Computed values

HfMo3Se2Te6 (space group P3m1, No. 156), under uniaxial strain of +2.4% in the [0001] direction | HSE12 | density of states within about 0.4 eV of the Fermi level: 0.104 states/eV per atom
Pd3InSn2 (space group P-6m2, No. 187) | DFT (PBEsol) | density of states within about 0.4 eV of the Fermi level: 0.509 states/eV per atom
Ni2SiS4 (space group Fd-3m, No. 227) | DFT-LDA | density of states within about 0.4 eV of the Fermi level: 0.712 states/eV per atom
Y2Cu4Bi5 (space group I4/mmm, No. 139) | HSE06 hybrid DFT | density of states within about 0.4 eV of the Fermi level: 0.286 states/eV per atom
Sr6FeCoC8 (space group P-1, No. 2), with the lattice vectors of Ba6FeCoC8 | HSE06 hybrid DFT | density of states within about 0.4 eV of the Fermi level: 0.276 states/eV per atom | spin polarisation near the Fermi level: -24.60 % | largest spin moment on one atom: 2.388 μB
HfZr2VN4 (space group C2, No. 5), AFM, alternating (110) planes | r²SCAN+rVV10 | density of states within about 0.4 eV of the Fermi level: 0.307 states/eV per atom | largest spin moment on one atom: 1.967 μB
HfTi3Se8 (space group C2/m, No. 12), pressurized to 2 GPa | DFT (PBEsol) | density of states within about 0.4 eV of the Fermi level: 0.306 states/eV per atom
Mo5Ge3 (space group I4/mcm), +1.5% uniaxial strain along [001], other dimensions held | r²SCAN+SOC | density of states within about 0.4 eV of the Fermi level: 0.658 states/eV per atom
B7N5P2 (space group R3m, No. 160), +1.5% biaxial strain parallel to (11-20) | WC | density of states within about 0.4 eV of the Fermi level: 0.056 states/eV per atom
TaNb2Ni2Al7 (space group Cm, No. 8), under uniaxial strain of +3% in the [010] direction | optB86b-vdW | density of states within about 0.4 eV of the Fermi level: 0.626 states/eV per atom
ZrNbZn6 (space group Amm2) | vdW-DF2 | density of states within about 0.4 eV of the Fermi level: 0.538 states/eV per atom
Ti3Co13 (space group P-6m2, No. 187), pressurized to 16 GPa | SOGGA | density of states within about 0.4 eV of the Fermi level: 1.134 states/eV per atom | spin polarisation near the Fermi level: -32.53 % | largest spin moment on one atom: 1.525 μB